| Compound | Symmetry | Case | Method | Remark | Result |
|---|---|---|---|---|---|
| TbCuAs2 | P4/nmm | - | DFT-PBEsol | - | average DOS within approximately ±0.2 eV of the Fermi level 1.965 states/eV per atom; spin polarisation in the vicinity of the Fermi level -86.12 %; maximum site-projected spin moment 5.920 Bohr magnetons |
| Ta5Ti2 | I4/mmm, no. 139 | - | DFT-PBEsol | - | average DOS within approximately ±0.2 eV of the Fermi level 1.635 states/eV per atom |
| OSc2Y2 | P4/mmm, no. 123 | - | rev-vdW-DF2 | - | average DOS within approximately ±0.2 eV of the Fermi level 1.094 states/eV per atom |
| Nb3W3Zr2 | Immm, no. 71 | +1.2% shear strain between [100] and [001] | DFT-r2SCAN | - | average DOS within approximately ±0.2 eV of the Fermi level 1.000 states/eV per atom; strain-induced change in total energy 0.407 meV/atom; shear stress τ 0.621 GPa |
| BCoMgNi2 | P4/mmm, no. 123 | - | SCAN | doubtful: the average over energy may be far from the value at the Fermi level itself, and can even change the other way | average DOS within approximately ±0.2 eV of the Fermi level 0.375 states/eV per atom |
| MoRh8 | I4/mmm, no. 139 | -3% biaxial strain in the (001) plane, other dimensions held | DFT-r2SCAN | - | average DOS within approximately ±0.2 eV of the Fermi level 0.887 states/eV per atom; strain-induced change in total energy 56.60 meV/atom; average of the two in-plane principal stresses (tension taken as positive) -23.01 GPa |
| Co4Pt3Ti | I4/mmm, no. 139 | at 9 GPa | DFT-PBEsol | doubtful: two programs disagree under PBEsol | average DOS within approximately ±0.2 eV of the Fermi level 0.958 states/eV per atom; maximum site-projected spin moment 1.208 Bohr magnetons |
| WGe2 (tungsten digermanide) | P6_222, no. 180 | - | BEEF-vdW | - | average DOS within approximately ±0.2 eV of the Fermi level 0.338 states/eV per atom |
| MoPd8 | I4/mmm, no. 139 | +1.5% biaxial strain in the (001) plane | r²SCAN+SOC | doubtful: the average over energy may be far from the value at the Fermi level itself, and can even change the other way | average DOS within approximately ±0.2 eV of the Fermi level 0.799 states/eV per atom |
| Al4Pd5Y | P4/mmm, no. 123 | - | DFT-PBEsol | doubtful | average DOS within approximately ±0.2 eV of the Fermi level 0.393 states/eV per atom |
| Ni2Sn3 | P-3m1, no. 164 | - | DFT-PBEsol | - | average DOS within approximately ±0.2 eV of the Fermi level 0.526 states/eV per atom |
| BaCuOS | Pmmm, no. 47 | -0.75% uniaxial strain along [001] | vdW-DF3-opt2 | - | average DOS within approximately ±0.2 eV of the Fermi level 0.417 states/eV per atom; Fermi velocity averaged over the Fermi surface 4.291 10⁵ m/s; strain-induced change in total energy 0.180 meV/atom; σ (uniaxial, tension positive) -0.316 GPa |
| Bi2Cd2CsRb | P4mm, no. 99 | - | DFT-HSE06 | - | average DOS within approximately ±0.2 eV of the Fermi level 0.054 states/eV per atom |
| AgCuIn4 | C2/m, no. 12 | - | DFT-r2SCAN | - | average DOS within approximately ±0.2 eV of the Fermi level 0.354 states/eV per atom |
| AsCdP | C2, no. 5 | at 2 GPa | DFT-PBEsol | - | average DOS within approximately ±0.2 eV of the Fermi level 0.318 states/eV per atom |
| Hg2Se3Sn2Te | Amm2, no. 38 | - | r²SCAN+rVV10 | - | average DOS within approximately ±0.2 eV of the Fermi level 0.340 states/eV per atom |
| B2Pt3Y | P6/mmm, no. 191 | on the lattice of YRu3B2 | BEEF-vdW | - | average DOS within approximately ±0.2 eV of the Fermi level 0.610 states/eV per atom |
| LiS8 | Cm, no. 8 | at 4.5 GPa | DFT-r2SCAN | - | average DOS within approximately ±0.2 eV of the Fermi level 0.190 states/eV per atom |
| Mo2Se | P-3m1, no. 164 | on the lattice of Bi2Se | DFT-r2SCAN | - | average DOS within approximately ±0.2 eV of the Fermi level 1.166 states/eV per atom |
| IrTa | Cmcm, no. 63 | - | r²SCAN+rVV10 | - | average DOS within approximately ±0.2 eV of the Fermi level 0.535 states/eV per atom; Fermi velocity averaged over the Fermi surface 3.780 10⁵ m/s |
| Cr2Mo4Ta3 | P-3m1, no. 164 | +1.5% uniaxial strain along [1-100] | optB88-vdW | - | average DOS within approximately ±0.2 eV of the Fermi level 0.620 states/eV per atom |
| Au3Ca2Ga2Pd | P3m1, no. 156 | - | LAK | - | average DOS within approximately ±0.2 eV of the Fermi level 0.442 states/eV per atom |
| CrFeV2 | Fm-3m, no. 225 | +3% shear strain between [110] and [001] | DFT-HSE06 | - | average DOS within approximately ±0.2 eV of the Fermi level 0.214 states/eV per atom; Fermi velocity averaged over the Fermi surface 4.266 10⁵ m/s; strain-induced change in total energy 3.673 meV/atom; shear stress τ 3.376 GPa |
| HfLa | Pm-3m, no. 221 | - | r²SCAN+SOC | doubtful | average DOS within approximately ±0.2 eV of the Fermi level 1.218 states/eV per atom; Fermi velocity averaged over the Fermi surface 2.992 10⁵ m/s |